Computed values

According to LDA, a sheet of Pt4S3Se5 (remark: doubtful) has an electron affinity of 4.62 eV.
At the PBEsol level, the (100) BiAlO₄ surface (Cmmm, no. 65) (film thickness 6.5 Å) shows an electron affinity of 7.14 eV.
According to vdW-DF2, the (112̄0) ZnAuLaAs₂ surface (P3m1, no. 156) (film thickness 8.6 Å) has an electron affinity of 3.30 eV.
According to PBEsol, the (112̄0) RhNaRb₂Br₆ surface (P3̄m1, no. 164) (film thickness 11.0 Å) has an electron affinity of 4.38 eV.
According to SCAN+rVV10, the (110) AlInAsSb surface (Pmn2₁, no. 31) (film thickness 11.2 Å) has an electron affinity of 3.92 eV.
At the PBEsol level, the (001) GaFrS₂ surface (C2/c, no. 15) (film thickness 5.4 Å) shows an electron affinity of 2.07 eV.
At the HSE06+D3 level, a two-dimensional structure of Hf₂S₃Te (C2/m, no. 12) (3L) shows an electron affinity of 4.90 eV.
At the MS-B86bl level, the (11-20) surface of InAl3As2Sb2 (P3m1) (6.4 Å film) shows an electron affinity of 4.28 eV.
At the HSE06 level, the (010) CdPb₂SeTe₂ surface (Imm2, no. 44) (film thickness 9.3 Å) shows an electron affinity of 3.81 eV.
According to SCAN+rVV10, the (110) rock salt barium polonide surface (film thickness 7.5 Å) has an electron affinity of 2.70 eV.
According to PBEsol, a film with its surfaces parallel to the (100) planes of CuAuRb₂Te₂ (~8 Å thick, indexed on the ordered crystal's axes, outermost Rb replaced by Cs) has an electron affinity of 1.88 eV.
At the HLE16 level, the (010) ZrKSe₂F surface (P2₁/m, no. 11) (film thickness 5.7 Å) shows an electron affinity of 5.08 eV.
At the r2SCAN-L level, the (0001) surface plane of diindium selenide (In₂Se) (P6₃/mmc, no. 194) (film thickness 11.3 Å) shows an electron affinity of 3.48 eV.
According to r2SCAN, the (010) MnOF₂ surface (P2₁/c, no. 14) (film thickness 9.8 Å) has an electron affinity of 6.00 eV.
At the HSE06 level, the (11-20) surface of LaYAsSb (R3m) (6.5 Å film) shows an electron affinity of 3.54 eV.
According to BEEF-vdW, the (112̄0) PdLiRbF₆ surface (P312, no. 149) (film thickness 7.9 Å) has an electron affinity of 7.45 eV.